We ran HSE06 ΔSCF on r2SCAN+rVV10 geometries on a Cl atom (bonded to W; accepting an H bond from O; one of 2 alike) of intact adsorbed WCl6 on surface-hydroxylated m-HfO$_{2}$($\bar{1}$11) (2.3 OH_t and 2.3 OH_br per nm²) (coverage 0.76 per nm²) (remark: not checked against measurements; at best metastable, as a reacted form is lower; a bond of the surface opens; less sure, as electrons probably drifted into a level that the hole pulls down) and found that its core-level Cl 2p3/2 binding-energy shift (relative to Cl bonded to W in gaseous WCl6) is -1.50 eV.